The (11-2) surface of V3Ni10Ga in C2/m was studied in r²SCAN, where its work function φ equals 5.0 eV.
Within a learned potential (on structures that it relaxed and DFT didn't), 3R delafossite YCuO2 (ion: O, by: vacancy, directions: 1) is found to have a ML-potential V_O hopping barrier E_mig for the easiest percolating pathway of 0.65 eV.
Ni2Pt9CuZn3Al in Pmmm was studied in r²SCAN, where its maximum atomic magnetic moment μ_max equals 1.03 Bohr magnetons and its E(lowest non-FM order) − E(FM) equals -9 meV per magnetic atom.
Within r²SCAN+rVV10, MgInAl2AsSe4 in P1 is found to have an E_f of -0.9 eV atom⁻¹.
Within r²SCAN, Ca2PtHfSi2O10 in P-1 is found to have a ρ of 5.72 g/cm3 and an atomization energy per atom of 6.21 eV atom⁻¹.
Within r²SCAN, against HSE06's band edges, Na on the Ca site in Ba3Ca4H12Cl2 in P-6 is found to have a donor ionization energy ΔED from the conduction band edge of 1.71 eV, an energy of the defect's acceptor level (E_VBM = 0) of 2.17 eV and a depth of the deepest CTL from the closest band edge of 1.71 eV.
Within r²SCAN+rVV10, PrC12Br2 in Fmmm is found to have a bulk elastic modulus of 95 GPa.
Zr2CN in I41/amd was studied in r²SCAN, where its bulk elastic modulus equals 247 GPa.
Within r²SCAN+rVV10, TlCuO2 in Cmcm is found to have a ρ of 7.72 g/cm3, a decomposition energy (negative if stable) of 116 meV per atom and an atomization energy per atom of 3.73 eV atom⁻¹.
LiCu5Mg3Zn4Al4Se16 in P1 was studied in r²SCAN, where its ε∞ (r2SCAN) equals 6.31.
PdAg3 in Pm-3m was studied in r²SCAN, where its E_f equals -0.1 eV atom⁻¹.
Within HSE06, BaPdO2 in Pnma is found to have a calculated energy band gap of 3.3 eV.
The (0 0 1) surface of Fe6RuPd in P4mm (slab: large) was studied in RPBE, where its ΔE_N (RPBE) equals -0.68 eV, its ΔE_O (RPBE) equals 0.01 eV and its RPBE adsorption energy of N relative to that of O equals -0.69 eV.
Within r²SCAN+rVV10, Mg4HfTi3N8 in R-3m is found to have a bulk elastic modulus of 214 GPa.
Within r²SCAN, V2Fe3Co4Pd9 in P4/mmm is found to have a cell volume per atom of 13 A^3/atom.
Within r²SCAN, the (1 1 0) surface of CsCl-type TiTc is found to have a surface energy σ of 2.6 J/m².